Al$_{4}$CuNiPtCo (space group I4mm, #107)
functional: DFT-r2SCAN
density of states within about 0.4 eV of the Fermi level: 0.238 states/eV per atom
spin polarisation near the Fermi level: 11.89 %
largest spin moment on one atom: 1.301 μB
energy of mixing from Co2NiCuAl4 and Pt2NiCuAl4 in the P4mm structure: -32.92 meV/atom

Pt$_{2}$Rh, (001) thin film, roughly 12 Å in thickness, outermost Pt sites occupied by Ir
functional: DFT-HSE06
work function: 5.67 eV

Sr$_{4}$SbP$_{2}$ (space group I$\bar{4}$2d, #122), neutral P antisite on the Sb site, pure-element reservoirs, 28-atom supercell
functional: DFT-PBEsol
formation energy: -0.19 eV

CuCr5Se8 (space group I-4m2), neutral Cr vacancy (6-fold site), 28-atom cell
functional: DFT-r2SCAN
density of states within about 0.4 eV of the Fermi level: 0.333 states/eV per atom
spin polarisation near the Fermi level: 68.10 %
net spin moment of the cell: 24.01 μB
largest spin moment on one atom: 3.227 μB